DFT results

When NiCp2 adsorbed on bare Ru(0001) (undissociated, 0.99 molecules/nm²) is calculated with r2SCAN+rVV10 (remark: partly dissociated, with a bond stretched by over 18%), the q_ads (Bader, net) is -0.67 e, the ΔΦ is -1.43 eV and the adsorbate magnetic moment, Hirshfeld spin analysis, magnitude is 0.00 Bohr magnetons.